DFT results

## gas-phase reaction MoCl5 + Si(NH2)(OSiH3)3 → Mo(NH2)Cl4 + SiCl(OSiH3)3, second reactant: a molecular model of an amino group on oxide; surface modeled: silicon oxynitride
ωB97M-V//ωB97X-D3(BJ) results
ratio of the Eckart tunneling-corrected to the uncorrected rate constant for the highest TS at 100 °C: 1
ratio of the Eckart tunneling-corrected to the uncorrected rate constant for the highest TS at 200 °C: 1
ratio of the Eckart tunneling-corrected to the uncorrected rate constant for the highest TS at 300 °C: 1
ratio of the Eckart tunneling-corrected to the uncorrected rate constant for the highest TS at 400 °C: 1